With r2SCAN+rVV10//rev-vdW-DF2, we obtain for SiHN(CH$_{3}$)$_{2}$* → N(CH$_{3}$)$_{2}$* + SiH* on W(110) (remark: not checked against measurements) an energy change of the surface reaction, each species adsorbed on its own of -0.50 eV.
Calculations on the reaction MoO2Cl2 → MoOCl2* + O* at a full inhibitor layer of butylamine (bound by BuNH2 → C4H10N* + ½ H2; 5.9 per nm²), less one molecule per cell, on clean Mo(110) (A = 1.54 nm² per cell) with optB88-vdW//r2SCAN+rVV10 (remark: not checked against measurements; the top may be a constrained point on the way into the layer) yield an E$_{TS}$ − E(separated reactants) of -0.81 eV and a ΔE‡ shift of the TS level by the inhibitor (inhibited − uninhibited, best site on each) of 3.82 eV.
With RPBE//rev-vdW-DF2, we obtain for the elementary step SiH$_{3}$F* + * → SiH$_{3}$* + F* on Mo$_{5}$Si$_{3}$(110) with Si termination (remark: not checked against measurements) an energy change of the surface reaction, each species adsorbed on its own of -0.14 eV.
Calculations on the reaction of HF with Si(OSiH$_{3}$)$_{2}$(OH)–OSiH$_{3}$ (model compound for SiO$_{2}$) that cleaves the Si–O linkage in aqueous solution (associative attack at 1 molar etchant, with 3 more water molecules included explicitly) with r2SCAN-D4/SMD//B3LYP-D4 (remark: this method missed its lab check) yield a relative Gibbs energy of the pre-reactive complex (25 °C, separated reactants as zero) of 20.6 kJ/mol, a Gibbs activation energy ΔG‡ of TS1 measured from the separate reactants (2 H transfers with formation of the Si-F bond, 25 °C) of 52.1 kJ/mol, a Gibbs free energy at 25 °C of adduct intermediate Int1 referenced to the infinitely separated reactants of 42.0 kJ/mol, a free energy of intermediate 2 (an adduct) with respect to the isolated reactants at 25 °C of 42.7 kJ/mol and a Gibbs free energy of the product complex relative to the separated reactants at 25 °C of 15.4 kJ/mol.
With RPBE//rev-vdW-DF2, we obtain for the reaction AlH2Cl* → AlH2* + Cl* on Al/Sc-terminated Al3Sc(111) (remark: the saddle has no imaginary mode on a rigid slab) an E$_{TS}$ − E$_{IS}$, with the adsorbed reactant as initial state of 0.20 eV and a transition-state energy referenced to the vapour-phase reactant of -1.02 eV.
With LAK on r2SCAN geometries, we obtain for a Ga atom (bonded to 4 O; 3.13 Å from the defect) at an O vacancy holding one H (charge +1; as H on metal; the missing O was bonded to 2 In and 2 Zn; nearest metals Zn at 1.8 Å, In at 2.1 Å, In at 2.5 Å, Zn at 2.6 Å and In at 3.1 Å) in amorphous In-Ga-Zn oxide (In:Ga:Zn = 3:1:2) (remark: such values missed their lab check; a learned potential made the glass; the sign means little, as η is near 1) a NQCC C_Q for Ga-71 of 15.0 MHz.
With scalar-relativistic LDA, we obtain for an isolated pair of neutral Cr and Cu atoms (lowest electronic state found, relative to the separate atoms) (remark: not checked against measurements) an interatomic potential energy U(r) at r = 0.6 Å of 592.3 eV, an interatomic potential energy U(r) at r = 0.7 Å of 330.8 eV, an interatomic potential energy U(r) at r = 0.8 Å of 195.9 eV, an interatomic potential energy U(r) at r = 0.9 Å of 119.0 eV, an interatomic potential energy U(r) at r = 1 Å of 72.53 eV and an interatomic potential energy U(r) at r = 1.1 Å of 44.20 eV.
Calculations on substitutional Zr on the Al site (ZrAl) in corundum (Al$_{2}$O$_{3}$) (q = 0, S = 1/2, approximately C1 symmetry) with HSE06 yield a total net spin on aluminum atoms of 0.04 electrons, a total net spin on oxygen atoms of 0.26 electrons and a total net spin on zirconium atoms of 0.70 electrons.
With PBE0-D3(BJ)//ωB97X-D3(BJ), we obtain for the gas-phase ion-pair formation e⁻ + SiI(NMe2)3 → SiI(NMe2)2⁺ + NMe2⁻ + e⁻ (remark: not checked against measurements) a thermodynamic threshold energy at 0 K of 9.31 eV.
Calculations on initially bare Ru(10-10), after adsorbing 8.7 O per nm² (0.92 nm² cell) with r2SCAN+rVV10 (remark: from a provisional projection; r2SCAN+rVV10's magnetism here may be an artefact) yield a baseline mean ICOHP per surviving Ru–Ru back bond, prior to modification, surface Ru that goes on to bond 1 added O of -1.56 eV and a bond-averaged ICOHP for intact back bonds from surface Ru with 1 added O to neighboring Ru, after modification of -1.46 eV.
Calculations on the gas-phase ion-pair formation e⁻ + TiCp(NH2) → Ti(NH2)⁺ + Cp⁻ + e⁻ with ωB97M-V//ωB97X-D3(BJ) (remark: not checked against measurements; unsure, as CCSD(T) disagrees) yield a thermodynamic threshold energy at 0 K of 8.76 eV.
Calculations on the gas-phase dissociation MoO2Cl(NEtMe)⁻ → MoOCl(NEtMe) + O⁻ with ωB97M-V//ωB97X-D3(BJ) (remark: not checked against measurements; a ground state's spin is unsure) yield a dissociation energy at 0 K of 6.58 eV.
Calculations on an O atom (bonded to 1 Ga and 3 Zn; 2.83 Å from the defect) at an O vacancy holding one H (charge -1; as H on metal; the missing O was bonded to 1 Ga and 3 Zn; nearest metals Zn at 1.5 Å, Zn at 1.6 Å, Zn at 1.8 Å, Zn at 2.0 Å and Zn at 3.3 Å) in amorphous ternary oxide containing gallium and zinc in a mole ratio of 1 to 2 with LAK on r2SCAN geometries (remark: such values missed their lab check; a learned potential made the glass; metals trap two of the electrons, and in HSE06 such forms are almost never as stable as charge +1) yield a C_Q (e²qQ/h) of ¹⁷O of -1.48 MHz.
With CCSD(T)//ωB97X-D3(BJ), we obtain for the gas-phase dissociative ionization e⁻ + ZnMe → Zn⁺ + CH3 + 2 e⁻ (remark: not checked against measurements) a thermodynamic threshold energy at 0 K of 10.04 eV.
Calculations on the gas-phase reaction Hf(CH3O)3Cp + cyclo[OSiH2OSiH2OSiH2] → Hf(OSiH2OSiH2OSiH2(cyclo[CHCHCHCHCH]))(CH3O)3 (second reactant: a molecular model of a siloxane ring of three Si; surface modeled: silica) with ωB97X-D3(BJ) (remark: the new group bends back onto the metal, which a surface may not allow) yield a reaction entropy change ΔS at 298 K and a pressure of 1 bar of -176.9 J/(mol K) and a ΣZPE(products) − ΣZPE(reactants) of 1.4 kJ/mol.
With HSE06, we obtain for substitutional Sn on the Si site (SnSi) in low quartz (SiO$_{2}$) (q = -1, S = 1/2, approximately C1 symmetry) (remark: a lower, rearranged state exists) a total net spin on oxygen atoms of 0.54 electrons, a total net spin on silicon atoms of 0.01 electrons and a total net spin on tin atoms of 0.44 electrons.